r2SCAN meta-GGA gives Ga5Sb2As3 (I-4m2) a density ρ of 5.405 g/cm3, a mean NN distance of 2.524 Å, a unit-cell edge length a of 4.145 Å, a cell parameter along the c axis of 29.21 Å and a ⟨dNN⟩ (Sb site, 4-fold coordination) of 2.610 Å.

r2SCAN meta-GGA gives CdScInO4 (Imma) a density ρ of 5.915 g/cm3, a mean NN distance of 2.145 Å, a unit-cell edge length a of 6.403 Å, a unit cell dimension b of 6.467 Å, a cell parameter along the c axis of 9.117 Å and a mean nearest-neighbour (NN) distance of indium for a coordination number of 6 of 2.182 Å.

r2SCAN meta-GGA predicts that rock-salt TaC (Fm-3m) (-0.8% biaxial strain in the (110) plane) has a density ρ of 14.57 g/cm3, a mean NN distance of 2.213 Å, a shortest center-to-vertex distance in the C coordination polyhedron of 2.213 Å, a longest center-to-vertex distance in the C coordination polyhedron of 2.229 Å and a strain component in the direction normal to (110) of 0.569 %. When unstrained TaC (fcc, Fm-3m) is measured, the density is 14.5 g/cm³.

r2SCAN meta-GGA gives Sr2MgAs2 (Cmc21) a density ρ of 4.020 g/cm3, a mean NN distance of 2.847 Å, a unit-cell edge length a of 4.447 Å, a unit cell dimension b of 16.83 Å, a cell parameter along the c axis of 7.715 Å and an average distance from the As site to its first coordination shell of 3.028 Å.

r2SCAN meta-GGA predicts that LaHfAs (P4/nmm) has a density ρ of 8.877 g/cm3, a mean NN distance of 2.959 Å, a unit-cell edge length a of 4.204 Å, a cell parameter along the c axis of 8.303 Å and a ⟨dNN⟩ (Hf site, 8-fold coordination) of 2.923 Å.

r2SCAN meta-GGA predicts that TaAs2 (P4/nmm) has a density ρ of 10.35 g/cm3, a mean NN distance of 2.700 Å, a unit-cell edge length a of 3.727 Å, a cell parameter along the c axis of 7.642 Å and an average distance from the As site to its first coordination shell of 2.830 Å. Experiment gives TaAs2 (NbAs2 type, C2/m) a density of 10.34 g/cm³ (X-ray density, X-ray diffraction).

r2SCAN meta-GGA predicts that SrAgLiSi2 (I-4m2) has a density ρ of 4.268 g/cm3, a mean NN distance of 2.638 Å, a unit-cell edge length a of 4.349 Å, a cell parameter along the c axis of 10.64 Å and a ⟨dNN⟩ (Li site, 4-fold coordination) of 2.645 Å.

r2SCAN meta-GGA predicts that L12 FePt3 (Pm-3m) (+0.8% biaxial strain in the (001) plane) (remark: not the ground state) has a density ρ of 17.99 g/cm3, a mean NN distance of 2.747 Å, a shortest center-to-vertex distance in the Pt coordination polyhedron of 2.747 Å, a longest center-to-vertex distance in the Pt coordination polyhedron of 2.772 Å and a strain component in the direction normal to (001) of -1.017 %. Experimentally, unstrained FePt3 (isoferroplatinum, Pm-3m) has a density of 18.41 g/cm³ (calculated from X-ray cell).

r2SCAN meta-GGA gives In3Al2P2As3 (R3m) a density ρ of 4.537 g/cm3, a mean NN distance of 2.488 Å, a unit-cell edge length a of 4.136 Å, a cell parameter along the c axis of 50.78 Å and a ⟨dNN⟩ (Al site, 4-fold coordination) of 2.470 Å.

DFT (PBEsol) gives ZrSiC2 (P63mc) a density ρ of 4.508 g/cm3, a mean NN distance of 1.951 Å, a unit-cell edge length a of 3.354 Å and a ⟨dNN⟩ (Zr site, 4-fold coordination) of 2.135 Å.

r2SCAN meta-GGA predicts that Hf2W3Pt (R-3m) has a density ρ of 17.12 g/cm3, a mean NN distance of 2.785 Å, a unit-cell edge length a of 5.231 Å, a cell parameter along the c axis of 13.55 Å and a ⟨dNN⟩ (W site, 6-fold coordination) of 2.649 Å.

DFT (PBEsol) predicts that Mn2Sn (P4/nmm) (remark: doubtful) has a density ρ of 8.345 g/cm3, a mean NN distance of 2.515 Å, a unit-cell edge length a of 3.852 Å, a cell parameter along the c axis of 6.131 Å and a ⟨dNN⟩ (Sn site, 9-fold coordination) of 2.755 Å.